First-principles data

[r²SCAN shifted to the HSE06 gap] cubic CuF3 [No. 204]: zero-frequency electronic refractive index = 2.02, high-frequency dielectric constant = 4.09, RI at 589 nm = 2.18, Abbe coefficient = 8.4, photon energy hν at the 1 per micron onset of direct absorption = 3.78 eV, computed optical absorption onset relative to Eg = 0.11 eV
[r²SCAN+rVV10 shifted to the HSE06 gap] K2NiTiS4 [C2/c]: zero-frequency electronic refractive index = 2.14, high-frequency dielectric constant = 4.58, RI at 589 nm = 2.31, static electronic birefringence = 0.296, optical anisotropy Δn (589 nm) = 0.388, photon energy hν at the 1 per micron onset of direct absorption = 2.48 eV
[r²SCAN+rVV10 shifted to the HSE06 gap] orthorhombic Cs2KInAs2 [No. 72]: zero-frequency electronic refractive index = 2.61, high-frequency dielectric constant = 6.82, RI at 589 nm = 3.14, static electronic birefringence = 0.134, optical anisotropy Δn (589 nm) = 0.281, photon energy hν at the 1 per micron onset of direct absorption = 1.72 eV
[r²SCAN+rVV10 shifted to the HSE06 gap] monoclinic CdGa2I2Br2 [No. 12]: zero-frequency electronic refractive index = 2.38, high-frequency dielectric constant = 5.69, RI at 589 nm = 2.57, static electronic birefringence = 0.070, optical anisotropy Δn (589 nm) = 0.097, photon energy hν at the 1 per micron onset of direct absorption = 2.87 eV